Simulation summary

With ωB97X-D3(BJ), we obtain for gaseous BMe2(NiPr2) (name: (diisopropylamino)dimethylborane) a vibrational zero-point energy of 7.529 eV.
With ωB97X-D3(BJ), we obtain for gaseous RhCp(vtms)⁻ (doublet, rearranged, anion of: (cyclopentadienyl)(vinyltrimethylsilane)rhodium) a vibrational zero-point energy of 6.447 eV.
With ωB97X-D3(BJ), we obtain for gaseous LaCl3(NMe3)⁺ (doublet, in loosely held pieces, cation of: trichloro(trimethylamine)lanthanum) a vibrational zero-point energy of 3.367 eV.
Calculations on gaseous MgH(NEt2)⁺ (doublet, cation of: (diethylamido)hydridomagnesium) with ωB97X-D3(BJ) yield a vibrational zero-point energy of 3.866 eV.
With ωB97X-D3(BJ), we obtain for gaseous SbCl3(NHMe2) (name: trichloro(dimethylamine)antimony) a vibrational zero-point energy of 2.694 eV.